{"formula": "Sb4Se5S", "case": "sheet", "xc": "PBE0@PBE", "ionisation energy [eV]": 6.4}
{"formula": "HfZrS2Se2", "case": "freestanding sheet", "xc": "optB88-vdW", "remark": "doubtful", "ionisation energy [eV]": 6.1}
{"formula": "GaAsP2", "case": "freestanding sheet", "xc": "PBE", "remark": "doubtful", "ionisation energy [eV]": 5.5}
{"formula": "SnGeBi4Te8", "case": "freestanding sheet", "xc": "HSEsol", "remark": "doubtful: the k-points may have missed a band edge, or a crossing of bands", "ionisation energy [eV]": 5.4}
{"formula": "GaS", "case": "sheet", "xc": "PBE", "ionisation energy [eV]": 6.2}
{"formula": "BiSbS3", "case": "freestanding sheet", "xc": "SCAN", "remark": "doubtful", "ionisation energy [eV]": 6.2}
{"formula": "SnPtS4", "case": "freestanding sheet, ε_biax = +0.5% in plane", "xc": "TPSS", "ionisation energy [eV]": 6.3}
{"formula": "SnSSe", "case": "freestanding sheet", "xc": "HSE06", "ionisation energy [eV]": 6.7}
{"formula": "GeBiSbTe4", "case": "freestanding sheet", "xc": "PBEsol", "remark": "doubtful", "ionisation energy [eV]": 5.2}
{"formula": "ZnPb2O3", "case": "freestanding sheet", "xc": "r2SCAN+rVV10", "ionisation energy [eV]": 4.4}
{"formula": "PtSe2", "case": "sheet", "xc": "PBE", "ionisation energy [eV]": 5.7}
{"formula": "WMoSe4", "case": "freestanding sheet, keeping the WMoS4 lattice", "xc": "HSE06", "ionisation energy [eV]": 5.5}
{"formula": "Hf3TiS8", "case": "freestanding sheet, keeping the Hf3TiSe8 lattice", "xc": "PBEsol", "ionisation energy [eV]": 6.4}
{"formula": "SbAsSeTe2", "case": "freestanding sheet", "xc": "PBEsol", "ionisation energy [eV]": 4.9}
{"formula": "ZnGeBr5Cl", "case": "freestanding sheet", "xc": "LAK", "remark": "doubtful", "ionisation energy [eV]": 7.4}
{"formula": "BiSbSeTe2", "case": "freestanding sheet, uniaxial strain of +1.6% in the sheet plane, transverse to the shortest primitive vector", "xc": "PBE", "remark": "doubtful", "ionisation energy [eV]": 5.3}
{"formula": "WSSe", "case": "freestanding sheet, ε_biax = +0.5% in plane", "xc": "PBEsol", "ionisation energy [eV]": 5.4}
{"formula": "HfNI", "case": "freestanding sheet, ε_biax = +2% in plane", "xc": "PBE", "ionisation energy [eV]": 5.3}
{"formula": "Mo2S3Se", "case": "freestanding sheet, ε_biax = -2.4% in plane", "xc": "PBEsol", "remark": "doubtful", "ionisation energy [eV]": 5.9}
{"formula": "WS2", "case": "freestanding sheet, uniaxial strain of +2% in the sheet plane, transverse to the shortest primitive vector", "xc": "PW91", "ionisation energy [eV]": 5.7}
{"formula": "ScBCO", "case": "freestanding sheet, keeping the InBCO lattice", "xc": "HSE03", "remark": "doubtful", "ionisation energy [eV]": 4.8}
{"formula": "BiAsSe2Te", "case": "freestanding sheet", "xc": "PBE", "remark": "doubtful", "ionisation energy [eV]": 5.6}
{"formula": "MgIn2Se4", "case": "sheet", "xc": "WC", "ionisation energy [eV]": 5.3}
{"formula": "In2SeS", "case": "sheet, +1.2% biaxial strain in its plane", "xc": "BLYP", "remark": "doubtful", "ionisation energy [eV]": 5.9}